According to DFT (r2SCAN), a neutral Zn-on-Pd antisite (site 3 of 3) in Ba2Pd4Zn3Ga (space group P-4m2) (30-atom cell, from the pure elements) has a ΔEf of 1.1 eV.
According to DFT (r2SCAN), a neutral oxygen interstitial in monoclinic K2Cd2STe2 (space group C2/m) (28-atom simulation cell, with respect to the elemental phases) has a ΔEf of -0.7 eV.
According to DFT (PBEsol), a neutral niobium-on-hafnium antisite in tetragonal HfNb2VC4 (space group I4/mmm) (32-atom simulation cell, with respect to the elemental phases) has a ΔEf of 0.6 eV.
According to DFT (PBEsol), a neutral cobalt vacancy defect in tetragonal Ru2CoNi2Al5 (space group P4mm) (40-atom simulation cell, with respect to the elemental phases) has a ΔEf of 1.5 eV.